Nickel at the silicon position (NiSi) in zinc-blende SiGe (an ordered alloy, charge -1, spin 1/2, about Cs symmetry, nucleus: Ge with 1 Ni at 2.29 Å and 3 Si at 2.35 to 2.43 Å, 2.29 Å from the atom with the most spin) was studied in PBEsol on HSE06 geometries (remark: not the lowest state that a search found; not HSE06's ground state), where its spin-up minus spin-down electron count in the atom's Voronoi cell equals 0.004 electrons.